Calculated properties

[HSE06 on r²SCAN geometries] cubic SrTiO3 (Pm-3m) with La/(La+Sr) = 12.5% (2.1×10²¹ cm⁻³), periodic dopants in the neutral charge state, lattice vectors of the r2SCAN-relaxed undoped host, spin-orbit effects omitted (remark: this method missed its lab check; forms that distort the whole host were lower): calculated host band gap change from the same number of free electrons alone (jellium countercharge, no dopant atoms) = 0.125 eV, m*_opt (undoped host + jellium, same electron concentration) = 0.715 m0, Drude plasma frequency of the pristine host with the same electron concentration and a uniform compensating background = 2.01 eV
[HSE06 on r²SCAN geometries] Ia-3 phase of In2O3 in which bromine substitutes for 4.17% of the oxygen atoms (1.9×10²¹ dopants per cm³), periodic dopants in the neutral charge state, lattice vectors of the r2SCAN-relaxed undoped host, spin-orbit effects omitted (remark: this method missed its lab check): calculated host band gap change from the same number of free electrons alone (jellium countercharge, no dopant atoms) = -0.203 eV, absorption-edge blueshift for the pristine host with as many added electrons and a uniform compensating background = 1.597 eV, m*_opt (undoped host + jellium, same electron concentration) = 0.428 m0, Drude plasma frequency of the pristine host with the same electron concentration and a uniform compensating background = 2.48 eV
[r²SCAN] Br-doped SnO2 (P42/mnm, 1.04% of O sites substituted, 5.7×10²⁰ cm⁻³), periodically arranged neutral dopants, cell fixed to the undoped r2SCAN one, site point group mm2, spin-orbit interaction omitted (remark: the same calculation in HSE06 missed its lab check; another form is close in energy, and other methods may prefer it): calculated host band gap change from the same number of free electrons alone (jellium countercharge, no dopant atoms) = -0.003 eV, absorption-edge blueshift for the pristine host with as many added electrons and a uniform compensating background = 1.026 eV, m*_opt (undoped host + jellium, same electron concentration) = 0.344 m0, Drude plasma frequency of the pristine host with the same electron concentration and a uniform compensating background = 1.52 eV
[r²SCAN] α-Ga2O3 (R-3c) with Zr at 6.25% of the Ga positions and a dopant density of 2.6 × 10²¹ /cm³, periodic dopants in the neutral charge state, lattice vectors of the r2SCAN-relaxed undoped host, spin-orbit effects omitted (remark: the same calculation in HSE06 missed its lab check): calculated host band gap change from the same number of free electrons alone (jellium countercharge, no dopant atoms) = -0.038 eV, m*_opt (undoped host + jellium, same electron concentration) = 0.536 m0, Drude plasma frequency of the pristine host with the same electron concentration and a uniform compensating background = 2.58 eV